Calculated properties

Cu$_2$ZnSnS$_4$ (copper zinc tin sulphide) (space group Pmn2$_1$, orthorhombic) | strained cells' levels (r2SCAN, without spin-orbit coupling) | holes' deformation potential: 1.9 eV
GeK$_2$P$_2$ (space group Ibam, orthorhombic) | strained cells' levels (r2SCAN, without spin-orbit coupling) | holes' deformation potential: 1.4 eV
Ag2BeSiTe4 (space group I-4) | strained cells' levels (r2SCAN, without spin-orbit coupling) | holes' deformation potential: 2.3 eV
BaSSe$_2$ (space group P2$_1$, monoclinic), temperature: 300, bands: hse06, carriers: holes, doping: 19 | strained cells' levels (r2SCAN, without spin-orbit coupling) | holes' deformation potential: 2.0 eV